When a neutral Sb antisite on the Se site (SbSe) (next to 3 Ge) in GeSb2Se2Te2 (R3m, no. 160) (supercell of 28 atoms) is calculated with r²SCAN+rVV10, the computed gap between filled and empty levels is 0.000 eV. We ran HSE06 hybrid DFT on N substituting for O in CsIO3 (R3m) (1 in 27) and found that its computed gap between filled and empty levels is 2.511 eV, its net spin moment of the cell is 1 μB and its largest spin moment on one atom is 0.587 μB. When S on the I site (SI) in potassium tetrafluoroiodate(III) (KIF4) (Fmmm, no. 69) (site fraction 1/4) is calculated with DFT-LDA, the computed gap between filled and empty levels is 0.957 eV. We ran DFT (PBEsol) on Si on the Sb site (SiSb) in a sheet of MnBiSbTe4 (site fraction 1/4) and found that its computed gap between filled and empty levels is 0.000 eV. We ran DFT (PBE) on Bi on the S site (BiS) in Pb2SSe (R-3m, no. 166) (site fraction 1/7) and found that its computed gap between filled and empty levels is 0.000 eV. We ran HSEsol on a neutral Se antisite on the Te site (SeTe) (next to 1 Cd and 3 Hg) in CdHg2SeTe2 (P3m1, no. 156) (supercell of 24 atoms) and found that its computed gap between filled and empty levels is 0.000 eV. We ran r2SCAN meta-GGA on a neutral vacant As site (VAs) (site 5 of 5) in Ga6As5Sb (P1, no. 1) (supercell of 24 atoms) and found that its computed gap between filled and empty levels is 0.000 eV. When In2AsSb (P-4m2) is calculated with DFT (PBE), the computed gap between filled and empty levels is 0.000 eV.